Calculated properties

the tetragonal Al2 Co1 Ni1(110) surface (No. 123) (8.2 Å thick film) was studied in PBE, where its avg. NN distance rNN equals 2.439 Å, its slab thickness d between the centres of the outermost atoms equals 6.295 Å and its minimum interatomic distance equals 2.391 Å.
Within PBE, the monoclinic Al1 Ge2 Sn1 Y2(100) surface (No. 12) (15.6 Å thick film) is found to have an avg. NN distance rNN of 2.863 Å, a slab thickness d between the centres of the outermost atoms of 13.66 Å and a minimum interatomic distance of 2.763 Å.
A (001)-cut slab of Au1 Hf2 (roughly 12 Å in thickness, outermost Hf sites occupied by Zr) was studied in PBEsol, where its avg. NN distance rNN equals 2.913 Å, its thickness between the outermost atoms equals 9.417 Å and its first-neighbor distance from a substitutional site to the film's host atoms equals 2.955 Å.
Within PBE, the tetragonal As2 Ca1 Co2(100) surface (No. 139) (8.0 Å thick film) is found to have an avg. NN distance rNN of 2.403 Å, a slab thickness d between the centres of the outermost atoms of 6.638 Å and a minimum interatomic distance of 2.229 Å.
A (010)-cut slab of Nb3 Ru4 Ta1 (thickness ≈ 12 Å, indices referred to the ordered cell, W substituted for the outermost Nb) was studied in PBEsol, where its avg. NN distance rNN equals 2.591 Å, its thickness between the outermost atoms equals 10.89 Å and its first-neighbor distance from a substitutional site to the film's host atoms equals 2.479 Å.
Within rev-vdW-DF2, an isolated sheet of monoclinic S1 Se1 Sn2 (No. 11) (layer count 2) is found to have an avg. NN distance rNN of 2.690 Å, a thickness between the outermost atoms of 19.90 Å and an average interlayer spacing of 11.43 Å.
Within PBEsol, the rhombohedral Al1 N4 Sc1 Y2(11-20) surface (No. 160) (8.1 Å thick film) is found to have an avg. NN distance rNN of 2.124 Å, a slab thickness d between the centres of the outermost atoms of 6.799 Å and a minimum interatomic distance of 1.893 Å.
Within rev-vdW-DF2, a sheet of 1T-TiSSe (P3m1) (2 layers) is found to have an avg. NN distance rNN of 2.460 Å, a thickness between the outermost atoms of 8.879 Å and an average interlayer spacing of 5.902 Å.
the hexagonal As1 Ca1 Cd1 Cl1(11-20) surface (No. 187) (7.0 Å thick film) was studied in PBE, where its avg. NN distance rNN equals 2.646 Å, its slab thickness d between the centres of the outermost atoms equals 5.121 Å and its minimum interatomic distance equals 2.587 Å.
Within PBEsol, the orthorhombic Ge1 Si1 Zr2(100) surface (No. 31) (7.6 Å thick film) is found to have an avg. NN distance rNN of 2.578 Å, a slab thickness d between the centres of the outermost atoms of 5.941 Å and a minimum interatomic distance of 2.458 Å.
the orthorhombic Mo1 Nb1(010) surface (No. 65) (4.6 Å thick film) was studied in PBE, where its avg. NN distance rNN equals 2.664 Å, its slab thickness d between the centres of the outermost atoms equals 2.297 Å and its minimum interatomic distance equals 2.541 Å.
A sheet of PbHgTe2 (P3m1) (1 layer) was studied in r2SCAN+D3(BJ), where its avg. NN distance rNN equals 2.889 Å, its thickness between the outermost atoms equals 5.368 Å and its unit-cell parameter a equals 4.551 Å.
Within rev-vdW-DF2, an isolated sheet of rhombohedral Br2 Pb1 (No. 166) (layer number N = 1) is found to have an avg. NN distance rNN of 3.062 Å, a thickness between the outermost atoms of 3.414 Å and a unit-cell parameter a of 4.403 Å.
Within PBE, the rhombohedral S3 Se2 Zn5(11-20) surface (No. 160) (3.9 Å thick film) is found to have an avg. NN distance rNN of 2.295 Å, a slab thickness d between the centres of the outermost atoms of 2.469 Å and a minimum interatomic distance of 2.265 Å.
Within r²SCAN, the monoclinic Ba1 Te4 Th1(110) surface (No. 12) (17.1 Å thick film) is found to have an avg. NN distance rNN of 3.118 Å, a slab thickness d between the centres of the outermost atoms of 16.01 Å and a minimum interatomic distance of 2.780 Å.
Within PBEsol, the cubic InN(110) surface (14.1 Å thick film) is found to have an avg. NN distance rNN of 2.130 Å, a slab thickness d between the centres of the outermost atoms of 12.46 Å and a minimum interatomic distance of 2.061 Å.
the tetragonal Se2 Si1(110) surface (No. 122) (6.0 Å thick film) was studied in PBE, where its avg. NN distance rNN equals 2.206 Å, its slab thickness d between the centres of the outermost atoms equals 6.571 Å and its minimum interatomic distance equals 2.095 Å.
the monoclinic Fe1 S1 Te1(010) surface (No. 14) (8.9 Å thick film) was studied in PBE (remark: doubtful), where its avg. NN distance rNN equals 2.306 Å, its slab thickness d between the centres of the outermost atoms equals 7.825 Å and its minimum interatomic distance equals 2.158 Å.
Within PBE, the rhombohedral Ag1 Au1(11-20) surface (No. 166) (8.8 Å thick film) is found to have an avg. NN distance rNN of 2.856 Å, a slab thickness d between the centres of the outermost atoms of 7.307 Å and a minimum interatomic distance of 2.832 Å.
The (11-20) surface of TiCrC2 (R-3m) (4.4 Å film) was studied in r²SCAN, where its avg. NN distance rNN equals 1.977 Å, its slab thickness d between the centres of the outermost atoms equals 3.063 Å and its minimum interatomic distance equals 1.915 Å.
Within PBEsol, the tetragonal Na4 S4 Sn1(001) surface (No. 114) (13.9 Å thick film) is found to have an avg. NN distance rNN of 2.571 Å, a slab thickness d between the centres of the outermost atoms of 12.93 Å and a minimum interatomic distance of 2.383 Å.
Within LDA, the monoclinic F1 Ta1 V1(010) surface (No. 8) (7.6 Å thick film) is found to have an avg. NN distance rNN of 2.087 Å, a slab thickness d between the centres of the outermost atoms of 7.503 Å and a minimum interatomic distance of 2.037 Å.
The (110) surface of WMoSi4 (P4/mmm) (6.8 Å film) was studied in PBE, where its avg. NN distance rNN equals 2.558 Å, its slab thickness d between the centres of the outermost atoms equals 4.657 Å and its minimum interatomic distance equals 2.523 Å.
the orthorhombic Ag5 Br2 Cl3(100) surface (No. 71) (5.9 Å thick film) was studied in PBEsol, where its avg. NN distance rNN equals 2.680 Å, its slab thickness d between the centres of the outermost atoms equals 4.138 Å and its minimum interatomic distance equals 2.607 Å.
Within PBEsol, the Te1 Zn1(110) surface (10.7 Å thick film) is found to have an avg. NN distance rNN of 2.591 Å, a slab thickness d between the centres of the outermost atoms of 8.952 Å and a minimum interatomic distance of 2.569 Å.
the monoclinic Co4 Fe1(100) surface (No. 12) (10.7 Å thick film) was studied in PBEsol, where its avg. NN distance rNN equals 2.413 Å, its slab thickness d between the centres of the outermost atoms equals 9.749 Å and its minimum interatomic distance equals 2.393 Å.
Within PBEsol, the tetragonal Al2 N5 Sc3(110) surface (No. 139) (6.5 Å thick film) is found to have an avg. NN distance rNN of 2.061 Å, a slab thickness d between the centres of the outermost atoms of 4.392 Å and a minimum interatomic distance of 1.948 Å.
the orthorhombic Br1 Cs1 I5 Rb1 Si1(010) surface (No. 44) (7.9 Å thick film) was studied in PBEsol, where its avg. NN distance rNN equals 2.841 Å, its slab thickness d between the centres of the outermost atoms equals 7.501 Å and its minimum interatomic distance equals 2.411 Å.
Within PBEsol, the orthorhombic Ir1 O4 Ti1(100) surface (No. 65) (9.6 Å thick film) is found to have an avg. NN distance rNN of 1.926 Å, a slab thickness d between the centres of the outermost atoms of 8.800 Å and a minimum interatomic distance of 1.847 Å.
Within PBEsol, a (111)-cut slab of In2 Pt1 (roughly 15 Å in thickness, outermost In sites occupied by Al) is found to have an avg. NN distance rNN of 2.705 Å, a thickness between the outermost atoms of 11.74 Å and a first-neighbor distance from a substitutional site to the film's host atoms of 2.632 Å.
Within PBE, the (11-20) surface of Si2CGe (R3m) (3.5 Å film) is found to have an avg. NN distance rNN of 1.945 Å, a slab thickness d between the centres of the outermost atoms of 2.954 Å and a minimum interatomic distance of 1.781 Å.
Within PBE+D3(BJ), an isolated sheet of hexagonal GaTe (No. 194) (layer count 4) is found to have an avg. NN distance rNN of 2.561 Å, a thickness between the outermost atoms of 30.13 Å and an average interlayer spacing of 8.373 Å.